Q: What does r2SCAN give for strontianite (SrCO3) [Pnma]?
A: The net magnetic moment μ is 0.00 Bohr magnetons per atom.

Q: What does r2SCAN give for ordered W$_{0.25}$Mo$_{0.75}$ [Fm-3m]?
A: The net magnetic moment μ is 0.00 Bohr magnetons per atom.

Q: What does vdW-DF-cx give for AsSe$_{2}$S [P1]?
A: The net magnetic moment μ is 0.00 Bohr magnetons per atom.

Task: estimate the PBEsol result for V2AlC MAX phase [P63/mmc].
Answer: net magnetic moment μ 0.00 Bohr magnetons per atom

Task: estimate the r2SCAN+rVV10 result for LiGe$_{3}$Te$_{4}$ [Cmmm].
Answer: net magnetic moment μ 0.00 Bohr magnetons per atom

Task: estimate the r2SCAN+rVV10 result for YCuIn [P-62m].
Answer: net magnetic moment μ 0.00 Bohr magnetons per atom

Q: What does r2SCAN+U give for Ho$_{8}$Cr$_{7}$O$_{28}$(NO$_{4}$) [I222] (remark: 4f moments left out)?
A: The net magnetic moment μ is 0.15 Bohr magnetons per atom.

Task: estimate the r2SCAN result for Li$_{8}$BaPd$_{4}$ [I4/mmm].
Answer: net magnetic moment μ 0.00 Bohr magnetons per atom

Task: estimate the r2SCAN result for Pt$_{15}$HgSi$_{24}$ [P3m1].
Answer: net magnetic moment μ 0.00 Bohr magnetons per atom

Task: estimate the r2SCAN+rVV10 result for Tl$_{2}$Te$_{3}$ (dithallium tritelluride) [C2/c].
Answer: net magnetic moment μ 0.00 Bohr magnetons per atom

Task: estimate the HSE06 result for NdZnAsO [P4/nmm] (remark: 4f moments left out).
Answer: net magnetic moment μ 0.00 Bohr magnetons per atom

Q: What does optB86b-vdW give for BaZnAl [Cmcm]?
A: The net magnetic moment μ is 0.00 Bohr magnetons per atom.